DFT results

When tetragonal AuNiMg₂ in P4/mmm is calculated with r²SCAN, the ΔHf is -0.33 eV atom⁻¹.
We ran r²SCAN on orthorhombic Al₄CaS₇ in Pmn2₁ and found that its effective hole mass along the crystallographic c axis is 1.2 m₀ and its hole effective mass along a is 19 m₀.
We ran r²SCAN+U on RbNiRhF6 in P312 and found that its me* (∥ ab) is 17 m₀ and its effective mass of electrons along the crystallographic c axis is 25 m₀.
When Sc2VGaC in P4/mmm is calculated with r²SCAN, the (ρλ)_max (worst transport axis) is 36.1 ×10⁻¹⁶ Ω m² and the spin polarisation of the current is 50 %.
When tetragonal Rh₄MgLa₂Si₃ in P4̄m2 is calculated with r²SCAN, the lanthanum 5d density of states at the Fermi energy per eV per lanthanum atom is 1.03, the lanthanum 4f density of states at the Fermi energy per eV per lanthanum atom is 0.11, the rhodium 4d density of states at the Fermi energy per eV per rhodium atom is 0.52 and the silicon 3p density of states at the Fermi energy per eV per silicon atom is 0.65.
We ran r²SCAN on orthorhombic Pd₅CaSb₃ in Cmcm and found that its density of states at the Fermi level with spin-orbit coupling is 0.40 per eV per atom.
We ran r²SCAN on Cu4GaAl in C2/m and found that its compression modulus is 144 GPa.
When NiPd2F8 in C2/m is calculated with HSE, the calculated energy gap is 2.60 eV.
We ran r²SCAN+rVV10 on Ba3YTe4 in P2/c and found that its atomic volume is 38.7 Å^3/atom.
We ran r²SCAN on monoclinic PdAc₄O₇ in C2/m and found that its electron density-of-states effective mass is 1.2 m₀, its conduction-band effective DOS at 300 K is 3.2e+19 cm^-3, its gap to the next-higher conduction band is 3.69 eV, its effective mass of a hole (m*h) is 2.8 m₀, its mdh* is 6.0 m₀ and its Nv at 300 K is 3.7e+20 cm^-3.
We ran r²SCAN+U on monoclinic MnBF₅ in C2/c and found that its maximum sphere-projected spin moment is 4.12 μB, its mean spin splitting ⟨ΔEs⟩ of the filled bands (topmost 1 eV) is 0.024 eV, its avg. spin splitting (CBM to CBM + 1 eV) is 0.006 eV and its total energy of the lowest non-AM ordering minus that of the lowest AM ordering is 0.0 meV per magnetic atom.
We ran r²SCAN on Ca2ScPt4Si3 in P-4m2 and found that its magnitude of the Sc quadrupole coupling constant is 12.3 MHz and its maximum scandium nuclear quadrupole resonance (NQR) frequency is 2.63 MHz.
We ran r²SCAN on hexagonal CuYGe in P6₃/mmc and found that its mean Bader charge on yttrium atoms is 1.74 e, its mean Bader charge on copper atoms is -0.50 e and its mean Bader charge on germanium atoms is -1.24 e.
We ran r²SCAN+U on SrCuNiF6 in C2 and found that its Cu–F nearest-neighbor distance is 1.93 Å, its Ni–F nearest-neighbor distance is 1.97 Å and its Sr–F nearest-neighbor distance is 2.40 Å.
We ran r²SCAN with spin–orbit coupling on trigonal FeGeSbO₆ in P3̄1c and found that its magnetic anisotropy constant K is -0.33 MJ/m³ and its magnetocrystalline anisotropy energy is -0.19 meV per magnetic atom.
When hexagonal AlV₄C₂As in P6̄m2 is calculated with r²SCAN, the (ρλ)_max (worst transport axis) is 71.2 ×10⁻¹⁶ Ω m².
We ran r²SCAN+rVV10 on monoclinic MnCsS₂ in C2/c and found that its magnitude of the Mn quadrupole coupling constant is 2.57 MHz, its maximum manganese nuclear quadrupole resonance (NQR) frequency is 0.751 MHz, its S-site Vzz is -6.34 ×10²¹ V/m², its asymmetry parameter of the electric field gradient at S is 0.25, its magnitude of the S quadrupole coupling constant is 10.6 MHz and its maximum sulfur nuclear quadrupole resonance (NQR) frequency is 5.38 MHz.
When La2Rh3PdP4 in P-4m2 is calculated with r²SCAN, the Rh–P nearest-neighbor distance is 2.36 Å, the Pd–P nearest-neighbor distance is 2.50 Å and the La–P nearest-neighbor distance is 3.14 Å.
When orthorhombic (H₃O)NO₃·2H₂O in P2₁2₁2₁ is calculated with r²SCAN+rVV10, the N-site Vzz is 0.30 ×10²¹ V/m², the asymmetry parameter of the electric field gradient at N is 0.87, the magnitude of the N quadrupole coupling constant is 0.146 MHz and the maximum nitrogen nuclear quadrupole resonance (NQR) frequency is 0.141 MHz.
When RbPaAs2O6 in R-3 is calculated with r²SCAN with spin–orbit coupling, the SOC-induced valence-band spin splitting is 0.00 meV, the k-linear spin-splitting coefficient of the valence band is 0.00 eV Å, the conduction band spin-splitting energy is 0.00 meV and the spin-splitting strength α in the conduction band is 0.00 eV Å.
We ran r²SCAN on ZrTaMo2 in Imm2 and found that its spectral reflectance R(λ) at 450 nm is 55 %, its spectral reflectance R(λ) at 550 nm is 57 %, its spectral reflectance R(λ) at 633 nm is 60 % and its spectral reflectance R(λ) at 650 nm is 60 %.
We ran HSE on triclinic C₃₀H₃₈O₆ in P1̄ and found that its calculated minimum direct band gap is 2.82 eV and its calculated energy gap including spin-orbit interaction is 2.65 eV.
We ran r²SCAN on orthorhombic Th₂Cu₃K₃S₇ in Cmcm and found that its hole effective mass along a is 0.56 m₀.
We ran r²SCAN+rVV10 on tetragonal MnNiSe₂ in P4/mmm and found that its ΔHf is -0.55 eV atom⁻¹.